DFT results

r2SCAN meta-GGA predicts that Cu2BiO3 (space group P21/c) has a ΘD (elastic) of 242.4 K.

PET-OMat-S (machine-learned potential) gives Ag12In2Sn (space group I4/m) a ΘD (elastic) of 169.4 K.

GGA-PBEsol predicts that HgP2 (space group P43212) has a ΘD (elastic) of 264.6 K.

r2SCAN meta-GGA predicts that HfTaGa (space group Ima2) has a ΘD (elastic) of 361.5 K.

EAM (force field) predicts that FePdPt3 (space group P-1) has a ΘD (elastic) of 279.0 K.

PET-MAD-S 1.6 (machine-learned potential) predicts that Mg2CdSc6In3 (space group C2/m) has a ΘD (elastic) of 316.0 K.

SevenNet-0 (machine-learned potential) gives Cs4IrS4 (space group C2/m) (remark: not the ground state; doubtful: it relaxed to a cell whose proportions differ from the given one's by over 8%) a ΘD (elastic) of 118.1 K.

GGA-PBEsol predicts that NiSbAs (space group Pmn21) has a ΘD (elastic) of 325.6 K.

GGA-PBEsol gives LaBrI2 (space group P21/m) a ΘD (elastic) of 162.4 K.

GGA-PBEsol predicts that TiAlV2C4 (space group C2/m) has a ΘD (elastic) of 964.9 K.

GGA-PBEsol predicts that Sc6S5 (space group C2/m) has a ΘD (elastic) of 482.4 K.

GGA-PBEsol gives Y6BS5 (space group C2/m) a ΘD (elastic) of 434.1 K.

GGA-PBEsol gives AgCuSnTe3 (space group P21/m) a ΘD (elastic) of 180.9 K.

GGA-PBEsol gives MgHg2Te3 (space group Imm2) a ΘD (elastic) of 144.9 K.

PET-OMat-S (machine-learned potential) gives Li9Mg2CoO3 (space group P-3m1) a ΘD (elastic) of 463.9 K.

PET-OMat-S+D3(BJ) (machine-learned potential) predicts that Al3B2As5 (space group Imm2) has a ΘD (elastic) of 454.3 K.

GGA-PBEsol predicts that HfZrCSi (space group P4/mmm) has a ΘD (elastic) of 448.6 K.

HSE06 hybrid DFT gives Hf3TiO8 (space group Immm) a ΘD (elastic) of 533.5 K.

EAM (force field) gives Ti4Mo2CoNi (space group I4/mmm) a ΘD (elastic) of 396.6 K.

PET-OMAD-S (machine-learned potential) gives Sn3Si2 (space group Imm2) a ΘD (elastic) of 244.5 K.

r2SCAN meta-GGA gives CoPS (space group Pca21) a ΘD (elastic) of 719.6 K.

GGA-PBEsol predicts that NbCu2 (space group I4/mmm) has a ΘD (elastic) of 358.6 K.

SG4 predicts that LaPtPd4 (space group Cmmm) has a ΘD (elastic) of 296.5 K.

GGA-PBEsol predicts that Rh3Ni2CuAl6 (space group C2/m) has a ΘD (elastic) of 432.8 K.